Simulation summary

o-Hf₀.₅Zr₀.₅O₂(100)/a-SiO₂ heterostructure, O vacancy with added Cl (charge +1; 0.6 Å into the orthorhombic Hf0.5Zr0.5O2 from the interface; nearest its centre are Cl at 0.0 Å, Zr at 2.4 Å and Hf at 2.5 Å) in a stack
functional: PBEsol on HSE06 geometries
remark: atoms' shifts narrowly missed their lab check; one small model of the interface; the alloy is an ordered stand-in
defect-induced initial-state Zr 3d core-level shift for one atom 3.1 Å from the defect center: 0.22 eV